Calculated properties

ScBiTe3, atomically thin sheet / GGA-PBEsol / mean nearest-neighbour distance: 2.832 Å / geometric thickness (center to center of the outermost atoms): 4.376 Å / cell parameter a: 4.145 Å / cell length b: 23.80 Å / mean radius of the first coordination shell around the scandium site: 2.848 Å
elpasolite GaKRb2F6 / GGA-PBEsol (remark: doubtful) / mean nearest-neighbour distance: 2.223 Å / ⟨dNN⟩ (Ga site, 6-fold coordination): 1.927 Å
Pb2PTaO6 (Amm2, #38) / GGA-PBEsol / mean nearest-neighbour distance: 1.925 Å / cell parameter a: 8.117 Å / cell length b: 5.795 Å / ⟨dNN⟩ (P site, 6-fold coordination): 2.092 Å
VAsO5 (Pmn2_1, #31), under biaxial strain of -2.25% in the (001) plane, other dimensions fixed / PBE+D3(BJ) / mean nearest-neighbour distance: 1.709 Å / shortest center-to-vertex distance in the O coordination polyhedron: 1.585 Å / longest O–neighbour distance in the first coordination sphere: 2.027 Å
Al3B5C (Amm2), +3% biaxial strain in the (001) plane, other dimensions held / GGA-PBE / mean nearest-neighbour distance: 1.941 Å / shortest center-to-vertex distance in the Al coordination polyhedron: 2.367 Å / longest Al–neighbour distance in the first coordination sphere: 2.541 Å
MgZnSn2O6 (R3), on the lattice of MgZnGe2O6 / GGA-PBEsol / mean nearest-neighbour distance: 1.935 Å / ⟨dNN⟩ (Sn site, 6-fold coordination): 2.020 Å
W2C (P-31m, #162), under biaxial strain of -2.25% in the (0001) plane, other dimensions fixed / r²SCAN / mean nearest-neighbour distance: 2.070 Å / shortest center-to-vertex distance in the W coordination polyhedron: 2.065 Å / longest W–neighbour distance in the first coordination sphere: 2.089 Å
Sc5In2N7 (I4/mmm), +1.5% uniaxial strain along [001], other dimensions held / GGA-PBE / mean nearest-neighbour distance: 2.267 Å / shortest center-to-vertex distance in the In coordination polyhedron: 2.283 Å / longest In–neighbour distance in the first coordination sphere: 2.417 Å
AlCu2Ni (R-3m, #166), uniaxial [0001] strain of +2.25%, laterally clamped / GGA-PBEsol / mean nearest-neighbour distance: 2.539 Å / shortest center-to-vertex distance in the Cu coordination polyhedron: 2.516 Å / longest Cu–neighbour distance in the first coordination sphere: 2.610 Å
half-Heusler MgCuBi (F-43m), +2.25% biaxial strain in the (110) plane, other dimensions held / GGA-PBEsol / mean nearest-neighbour distance: 2.771 Å / shortest center-to-vertex distance in the Bi coordination polyhedron: 2.770 Å / longest Bi–neighbour distance in the first coordination sphere: 2.799 Å
ordered Ge0.25Si0.75O2 (P-4, #81), under biaxial strain of +2.4% in the (001) plane, other dimensions fixed / GGA-PBEsol / mean nearest-neighbour distance: 1.636 Å / shortest center-to-vertex distance in the O coordination polyhedron: 1.627 Å / longest O–neighbour distance in the first coordination sphere: 1.735 Å
Al2PtCo (P2/m, #10), sheared by +2.25% between the [100] and [010] axes / GGA-PBEsol / mean nearest-neighbour distance: 2.498 Å / shortest center-to-vertex distance in the Al coordination polyhedron: 2.476 Å / longest Al–neighbour distance in the first coordination sphere: 3.046 Å
HfZr2N3 (P-3m1), +1% uniaxial strain along [11-20], other dimensions held / r²SCAN / mean nearest-neighbour distance: 2.275 Å / shortest center-to-vertex distance in the N coordination polyhedron: 2.259 Å / longest N–neighbour distance in the first coordination sphere: 2.313 Å
In2Te3, sheet / GGA-PBE / mean nearest-neighbour distance: 2.958 Å / geometric thickness (center to center of the outermost atoms): 7.087 Å / cell parameter a: 4.273 Å / ⟨dNN⟩ (In site, 6-fold coordination): 3.044 Å
NbTaMo2 (Fm-3m), on the lattice of NbWMo2 / GGA-PBEsol / mean nearest-neighbour distance: 2.740 Å / ⟨dNN⟩ (Ta site, 8-fold coordination): 2.740 Å
CdPbS2 (R-3m, #166), with the lattice vectors of PbZnS2 / GGA-PBEsol / mean nearest-neighbour distance: 2.684 Å / ⟨dNN⟩ (Cd site, 6-fold coordination): 2.634 Å
rock-salt HfN (Fm-3m, #225) / GGA-PBE (remark: doubtful) / mean nearest-neighbour distance: 2.267 Å
Cu5Au3Sb8 (P-3m1, #164), under biaxial strain of +2% in the (0001) plane, other dimensions fixed / r²SCAN / mean nearest-neighbour distance: 2.705 Å / shortest center-to-vertex distance in the Au coordination polyhedron: 2.675 Å / longest Au–neighbour distance in the first coordination sphere: 2.916 Å
WTiMo2Te8 (Pm), +4.5% biaxial strain in the (010) plane, other dimensions held / PBE+D3(BJ) / mean nearest-neighbour distance: 2.751 Å / shortest center-to-vertex distance in the Ti coordination polyhedron: 2.738 Å / longest Ti–neighbour distance in the first coordination sphere: 3.041 Å
LuScTa2O8 (Cm), -3% uniaxial strain along [100], other dimensions held / r²SCAN / mean nearest-neighbour distance: 1.940 Å / shortest center-to-vertex distance in the Lu coordination polyhedron: 2.075 Å / longest Lu–neighbour distance in the first coordination sphere: 2.417 Å
Ba2ZrTiO6 (I4/mmm), on the lattice of Sr2ZrTiO6 / GGA-PBEsol / mean nearest-neighbour distance: 2.122 Å / ⟨dNN⟩ (Ba site, 12-fold coordination): 2.826 Å
GeSb2Se2Te2, atomically thin sheet, biaxial strain ε∥ = +1.2% / rev-vdW-DF2 / mean nearest-neighbour distance: 2.884 Å / geometric thickness (center to center of the outermost atoms): 10.72 Å / shortest center-to-vertex distance in the Se coordination polyhedron: 2.681 Å / longest Se–neighbour distance in the first coordination sphere: 2.841 Å
Ga2Hg (I4/mcm, #140), with the lattice vectors of AuGa2 / GGA-PBE / mean nearest-neighbour distance: 2.603 Å / ⟨dNN⟩ (Hg site, 10-fold coordination): 2.812 Å
In2SeS, sheet, +3% biaxial strain in its plane / GGA-PBEsol / mean nearest-neighbour distance: 2.587 Å / geometric thickness (center to center of the outermost atoms): 5.301 Å / shortest center-to-vertex distance in the Se coordination polyhedron: 2.655 Å / longest Se–neighbour distance in the first coordination sphere: 2.675 Å